DFT results

WSSe (space group Pnma), sheet, 2 layers | rVV10 | electron affinity χ 3.97 eV
SrCaMgAsSb (space group Cmc21), (110) surface, 8.7 Å film | PBEsol | electron affinity χ 2.34 eV
Au1 Rb1 S2 Se1 (space group C2/c), (100)-oriented surface, slab thickness = 12.1 Å | MS0 | electron affinity χ 3.11 eV
Mo1 S3 Se1 W1, In replacing W in a sheet, 1 in every 6 substituted | HSE06 (remark: doubtful) | electron affinity χ 5.29 eV